B2 FeAl (110), 6.1 Å thick | PBE+rVV10L | net magnetic moment 0.85 μB/atom